Calculated properties

| Compound | Symmetry | Case | Theory | Remark | Result |
|---|---|---|---|---|---|
| shorted capacitor of polar (Pca21) Hf0.5Zr0.5O2 (001) on Ti-ended TiN(111) and under Mo(110) | - | 8 cation planes thick, ordered alloy, rock-salt TiN and bcc Mo strained to fit the film, abrupt single-domain model, polarization counted from cubic fluorite, polarized toward the top interface | spin-polarized r2SCAN+rVV10 on geometries relaxed without spin | the same calculation in HSE06 missed its lab check | Φ$_{n}$ (P pointing away from the interface) 0.99 eV; Φ$_{n}$ (P pointing toward the interface) 1.63 eV; Φ$_{p}$ (P pointing away from the interface) 3.63 eV; p-type Schottky barrier with polarisation pointing towards the interface 2.99 eV |
| amorphous InGaZnO4 of low density (5.53 g/cm³) | - | O atom (bonded to 1 In, 1 Ga and 1 Zn; 3.23 Å from the defect) at two interstitial H from a split H2 (charge 0; as one H on metal and a hydroxyl; the metals nearest to either H are Zn at 1.6 Å, Ga at 2.4 Å, Zn at 2.5 Å, Ga at 2.6 Å and Zn at 2.7 Å) | r2SCAN meta-GGA | not checked against measurements; a learned potential made the glass; with the core hole its sign may differ | O 1s binding energy shift in the initial-state approximation, relative to the O mean in the pristine film 0.01 eV; initial-state contribution to the O 1s binding energy shift, referenced to the same atom with no defect present 0.09 eV |
| a single Al adatom on Al(111) under 3% of biaxial tension | - | - | r2SCAN+rVV10 | - | d$_{min}$(adatom–Al) at the saddle point of the lowest-energy hopping path 2.61 Å; saddle-point height over the outermost atom of the clean surface, lowest-energy hopping path 1.97 Å; q$_{Bader}$(TS), lowest-barrier hop 0.16 e; absolute Hirshfeld spin moment of the adatom at the saddle point of the easiest hop 0.00 Bohr magnetons |
| NiSi2 | Fm-3m | Fe on Si's site, rich limits set by the pure elements or spontaneous vacancies, ignoring other compounds | r2SCAN meta-GGA | not checked against measurements | Fe impurity formation energy in the Ni-rich limit, referenced to bulk Fe -0.27 eV; Fe impurity formation energy in the Si-rich limit, referenced to bulk Fe -0.10 eV |
| amorphous mixed oxide of indium, gallium and zinc in the atomic proportions 1:4:1 | - | O atom (neighbours Ga at 1.83 Å (which has 4 O), Ga at 1.92 Å (5 O), Ga at 1.98 Å (5 O)), pristine structure from quench run 1, 1 eV line broadening, absolute energy scale set by the measured peak of ZnO | r2SCAN with half a core hole | such values missed their lab check; a learned potential made the glass | O K-edge absorption onset at a cross section of 0.25 Mb 532.47 eV; O K-edge XAS centroid (528–548 eV) 539.51 eV; E$_{peak}$ (O K-edge XAS, peak 1 of 4) 536.2 eV; E$_{peak}$ (O K-edge XAS, 2nd of 4 peaks) 539.0 eV; energy of the 3rd of 4 absorption maxima at the oxygen K edge 542.1 eV; energy of the 4th of 4 peaks in the oxygen K-edge X-ray absorption spectrum 545.8 eV |
| amorphous indium-zinc oxide (1:5 In:Zn) | - | O atom (neighbours Zn at 1.95 Å (which has 4 O), Zn at 2.02 Å (4 O), Zn at 2.03 Å (4 O), Zn at 2.34 Å (3 O); 2.5 Å from the defect) at an O vacancy holding one H (charge -1; as H on metal; the missing O was bonded to 1 In and 3 Zn; nearest metals Zn at 1.7 Å, Zn at 1.9 Å, In at 2.1 Å, Zn at 2.6 Å and Zn at 2.9 Å) | HSE06 on r2SCAN geometries | such values missed their lab check; a learned potential made the glass; it may ionize in a larger cell; metals trap two of the electrons, and in HSE06 such forms are almost never as stable as charge +1 | ¹⁷O quadrupole coupling constant (C_Q) 4.86 MHz; electric field gradient asymmetry parameter 0.39 |
| TiN(111) where the next N layer is entirely NH | - | reaction N-TiF3* + NH3 → N-TiF2(NH2)* + HF (co-reactant's ligand exchange; following N-H* + TiF4 → N-TiF3* + HF; the grafted Ti is bonded to one N of the surface), in-plane supercell area 0.93 nm² | transition-state theory on rev-vdW-DF2//r2SCAN+rVV10 | r2SCAN+rVV10 missed its lab check on barriers; the products lie above the transition state | lg(r/s⁻¹) per free surface site, gas → TS, 1 Torr, 100 °C -8.4; lg(r/s⁻¹) per free surface site, gas → TS, 1 Torr, 200 °C -6.3; lg(r/s⁻¹) per free surface site, gas → TS, 1 Torr, 300 °C -4.8; lg(r/s⁻¹) per free surface site, gas → TS, 1 Torr, 400 °C -3.8; log10 of the rate constant in s⁻¹ from the adsorbed state at 100 °C -1.6; log10 of the rate constant in s⁻¹ from the adsorbed state at 200 °C 1.4 |
| the gas-phase protolysis Ir(CH2CHCHCH2)Cp + HCOOH → Ir(CH2CHCHCH2)(HCOO) + CpH | - | - | ωB97X-D3(BJ) | - | newly formed Ir–O bond distance in product 1 2.15 Å; Ir-O Mayer BO (bond formed, product 1) 0.81; Ir Hirshfeld charge (first product) 0.20 e; r_H–C (new bond in product 2) 1.11 Å; Mayer bond order of the second product's new hydrogen–carbon bond 0.92 |
| Ta$_{2}$N (tantalum heminitride) | P$\bar{3}$1m | Pt$_{\mathrm{Ta}}$, Δμ$_{i}$ ≤ 0 and vacancy E$_{f}$ ≥ 0 as the only bounds on the rich limits, no limits from other compounds | PBEsol on r2SCAN geometries | not checked against measurements | Pt impurity formation energy in the Ta-rich limit, referenced to bulk Pt 2.54 eV; Pt impurity formation energy in the N-rich limit, referenced to bulk Pt 0.95 eV |
| reaction Si$_{2}$Cl$_{6}$* → SiCl$_{2}$SiCl$_{3}$* + Cl* on Co/Si-terminated CoSi(100) precovered with 1.9 (EtCp) per nm² | - | slab cell with a surface area of 1.56 nm² | RPBE//rev-vdW-DF2 | the clean surface's cell may differ in width | transition-state destabilisation relative to the clean surface, both energies referenced to the gas (positive = less stable) 0.48 eV |
| OH-terminated α-cristobalite SiO$_{2}$(101) bearing 4.9 single Si–OH groups per square nanometer | - | C atom (in C6H14NSi; bonded to 3 H and Si; one of 2 alike) of the adsorbed product of the step O-H* + SiMe3(NC4H8) → O-SiMe2(NC4H8)* + CH4, surface coverage 0.61 nm⁻² | r2SCAN ΔSCF on r2SCAN+rVV10 geometries | not checked against measurements; the product may have lower forms | core-level C 1s binding-energy shift (relative to C bonded to 3 H and Si in gaseous SiMe3(NC4H8)) 0.35 eV |
| Re (rhenium) | P6$_{3}$/mmc | Be on Re's site at the I2 stacking fault on (0001) | PBEsol on r2SCAN geometries | not checked against measurements; the reference site may not be converged | E$_{seg}$ at the site nearest the fault plane, negative for binding 0.203 eV; ΔE$_{seg}$ (most favorable site near the fault, negative = segregation favored) 0.034 eV |
| reaction Co(tmeda)* → Co(CH3N(CH3)CH2CHN(CH3)CH3)* + H* on Co/Si-terminated CoSi2(110) | - | tmeda: tetramethylethylenediamine | harmonic transition-state theory on rev-vdW-DF2 | this method missed its lab check on barriers | log10 of the forward rate constant in s⁻¹ at 200 °C 7.5; log10 of the forward rate constant in s⁻¹ at 300 °C 8.6; log10 of the forward rate constant in s⁻¹ at 400 °C 9.5; log₁₀(k_−1/s⁻¹), reverse step, per site with θ = 1 for each reacting adsorbate, T = 300 °C 5.2 |
| gaseous SrF2 | - | name: strontium difluoride | binary-encounter-Bethe (BEB) theory on G0W0 levels//ωB97X-D3(BJ) | not checked against measurements | total cross section for ionization by electron impact at 12 eV 0.0262 Å²; total cross section for ionization by electron impact at 15 eV 0.851 Å²; total cross section for ionization by electron impact at 20 eV 2.16 Å²; total cross section for ionization by electron impact at 30 eV 3.86 Å²; total cross section for ionization by electron impact at 50 eV 5.43 Å²; total cross section for ionization by electron impact at 70 eV 5.95 Å² |
| wurtzite GaN | P63mc | Fe on Ga's site next to interstitial Li, charge 0, Cs symmetry | RPBE at r2SCAN's lattice | - | average Li–N bond length over 2 bonds to the defect Li 1.883 Å |
| the aqueous cleavage of the Si-O bond of Si(OH)2F-OSi(OH)3 (a cluster model of SiO2) by acid hydrolysis with H3O⁺ | - | 2 further explicit waters, etchant at 1 mol/L, associative path | ωB97M-V/SMD//B3LYP-D4 | this method missed its lab check; probably too high, as the hydronium must stay beside the bond | relative electronic energy of the product complex (separated reactants set to zero) -29.0 kJ/mol |
| the reaction MoH2(EtCp)2* + O* → MoH2(cyclo[C(CHCH3)CHCHCHCH])(EtCp)* + OH* on Mo(110) precovered with 9.1 O per nm² | - | 1.75 nm² cell | RPBE//rev-vdW-DF2 | an adsorbate's ring lies on the surface, and has nearly left its metal; a lower minimum lies just before the saddle | E$_{TS}$ − E$_{IS}$, with the reactants adsorbed separately as the initial state 1.66 eV |
| diffusion of the O self-interstitial along the (210) twin boundary in monoclinic HfO2 | - | charge -2 | DD-PBE0 | the same calculation in r2SCAN missed its lab check; no finite-size charge correction; the two grains differ in potential | ΔE$_{m}$ ([001]) 1.12 eV; migration barrier in the plane, perpendicular to [001] 1.81 eV; lowest activation energy for migration along the boundary minus that in the bulk 0.88 eV |
| 4H-SiC | P63mc | Cl on C's site next to Sc on Si's site, 4H polytype, charge -1, spin 1/2, on the hexagonal site of C and the quasi-cubic site of Si, about C1 symmetry, nucleus: Cl with 2 Si at 2.14 to 2.38 Å and 1 Sc at 2.33 Å, part of the defect, 2.38 Å from the atom with the most spin | PBEsol on HSE06 geometries | - | eQV_zz/h for ³⁵Cl -18.7 MHz; ∫(ρ↑ − ρ↓) dV over the atom's Voronoi cell 0.028 electrons |
| amorphous Al2O3 on amorphous In3GaZn2O8 | - | O atom (bonded to 2 Zn at 1.92 to 2.20 Å and 2 In at 2.19 Å; 2.5 Å from the defect's centre; 3.2 Å into the amorphous In3GaZn2O8 from the interface) at an O vacancy (charge +2; 5.2 Å into the amorphous In3GaZn2O8 from the interface) in a stack | HSE06 ΔSCF | atoms' shifts narrowly missed their lab check; one small model of the interface; includes a wider rearrangement of the stack | O 1s core-level shift relative to the same atom in the defect-free structure 0.73 eV |
| amorphous mixed oxide of indium, gallium and zinc in the atomic proportions 4:2:3 | - | Zn atom (bonded to 4 O; 3.40 Å from the defect) at an O vacancy holding two H (charge 0; as two H on metals; the missing O was bonded to 1 In, 1 Ga and 2 Zn; nearest metals Ga at 1.6 Å, Zn at 1.9 Å, In at 2.5 Å, Zn at 2.7 Å and Zn at 3.4 Å) | LAK on r2SCAN geometries | such values missed their lab check; a learned potential made the glass | QCC C_Q for Zn-67 8.4 MHz |
| an O vacancy with added F near the interface of monoclinic HfO2(001) on amorphous SiO2 | - | 5.9 Å into the monoclinic HfO2 from interface 1 | HSE06 hybrid DFT | one site in one model; not checked against measurements | binding energy (positive if bound) relative to interstitial F 3.4 Å into the monoclinic HfO2 (Fermi level at the VBM of monoclinic HfO2) 4.07 eV; binding energy (positive if bound) relative to interstitial F 3.4 Å into the monoclinic HfO2 (Fermi level at mid-gap of monoclinic HfO2) 4.07 eV; binding energy (positive if bound) relative to interstitial F 3.4 Å into the monoclinic HfO2 (Fermi level at the CBM of monoclinic HfO2) 0.31 eV |
| diffusion of gallium in bulk rhodium | - | - | DFT (PBEsol) | the same calculation in r2SCAN missed its lab check | Arrhenius activation energy for diffusion, including any point-defect formation term 3.71 eV |
| borosilicate glass with an atomic ratio B:Si = 4:15 (modeled as Si$_{30}$B$_{8}$O$_{72}$) | - | reaction Si-O + NH3 → Si-NH2 + H-O of one molecule with one Si-O bond, lowest located in a site search for this bond type | rev-vdW-DF2 on r2SCAN+rVV10 geometries | barely checked against measurements; the glass is a bond-switching model; probably about 0.2 eV too low, to judge by coupled cluster on molecules | transition-state energy relative to the gas-phase molecule and pristine glass 0.35 eV |
| oxidation of the Ga–P bond in the GaP cluster model Ga(OH)$_{2}$(H$_{2}$O)-PH$_{2}$ by H$_{2}$O$_{2}$ in aqueous solution | - | 4 more waters included explicitly, 1 mol dm⁻³ etchant, oxidation proceeds stepwise | LC-ωPBE-D3(BJ)/SMD//B3LYP-D4 | this method missed its lab check; the metal has fewer neighbors than in many solids, so may react far more easily than its film; the metal may hold too few waters; ωB97M-V's barriers on metals are below measured ones | activation free energy at 25 °C (largest rise from the reactants or any earlier minimum) 119.5 kJ/mol; log10 of the reaction rate per bond in 1/s from the Eyring equation at 25 °C with 1 M etchant -8.1 |
| GaF$_{3}$(01$\bar{1}$2) with one added GaF$_{3}$ unit | - | reaction GaI* + F* + SiI4(g) → GaI2* + SiFI3(g) at the added Ga atom (originally bonded to 6 F), 2.01 nm² slab cell | ωB97M-V//r2SCAN+rVV10 | not checked against measurements | ΔE$_{rxn}$ for the ligand-uptake step -0.92 eV |
| hexagonal lanthanum sesquioxide | P$\bar{3}$m1 | nearest-neighbor Y$_{\mathrm{La}}$–Sr$_{\mathrm{La}}$ pair, charge -1, atom: O with 1 Y at 2.22 Å, 2 La at 2.33 to 2.42 Å and 1 Sr at 2.45 Å, 2.2 Å from the defect | HSE06 ΔSCF on r2SCAN geometries | such values missed their lab check | O 1s core-level shift relative to the same site in the perfect crystal -0.29 eV; O 1s BE shift referenced to the mean over O sites in the pristine host -0.16 eV |
| ZnO in the flat-layer P6_3/mmc-type hexagonal structure (planarity imposed), cation sites 4.17% occupied by Ti and 4.17% vacant for charge neutrality | - | no applied stress, one SQS realization with cell contents Zn$_{44}$Ti$_{2}$O$_{48}$ | r2SCAN+rVV10 | - | effective number of nearest neighbors of Zn 4.4; average bond length of Zn 2.017 Å; effective number of nearest neighbors of Ti 4.2; average bond length of Ti 1.875 Å; effective number of nearest neighbors of O 4.2; average bond length of O 2.008 Å |
| amorphous indium-gallium oxide (2:1 In:Ga) | - | In atom (bonded to 5 O; 3.42 Å from the defect) at interstitial H (charge -1; as H on metal; nearest metals Ga at 1.6 Å, In at 2.5 Å, In at 2.8 Å, In at 3.0 Å and Ga at 3.2 Å) | HSE06 on r2SCAN geometries | such values missed their lab check, which had only other elements; a learned potential made the glass; usually not the lowest form at this charge | quadrupole coupling constant C_Q of ¹¹⁵In -130 MHz |
| NH$_{3}$-assisted hydrolysis of the Si–H bond of the silicon cluster model Si(SiH$_{3}$)(OH)$_{2}$-H in aqueous solution | - | extra explicit waters: 3, etchant: 1 M, mechanism: associative, path: alternative to the lowest found | r2SCAN-D4/SMD//B3LYP-D4 | this method missed its lab check | activation free energy at 25 °C (largest rise from the reactants or any earlier minimum) 51.8 kJ/mol |
| aqueous conversion of [WO2(H2PO4)2(OH)(H2O)]⁻ (distorted octahedral, singlet, ligand bound by 2 phosphoryl O, protonated at phosphoryl O ×4) to [WO(HPO4)(H2PO4)(OH)2]⁻ (octahedral, singlet, ligand bound by 3 phosphoryl O, protonated at phosphoryl O ×3) | - | balanced by liquid water; ligand, in any protonation state: phosphate | LC-ωPBE-D3(BJ)/SMD//B3LYP-D4 with no outer waters | not checked against measurements | standard Gibbs energy difference (products − reactants) at 25 °C 25.0 kJ/mol |
| amorphous mixed oxide of indium, gallium and zinc in the atomic proportions 3:1:1 | - | O atom (bonded to 2 In and 1 Zn; 3.83 Å from the defect) at an O vacancy holding one H (charge +1; as H on metal; the missing O was bonded to 3 In and 1 Zn; nearest metals In at 2.1 Å, In at 2.2 Å, Zn at 2.6 Å, In at 2.7 Å and Zn at 2.9 Å) | LAK on r2SCAN geometries | such values missed their lab check; a learned potential made the glass | ¹⁷O quadrupole coupling constant (C_Q) 5.59 MHz |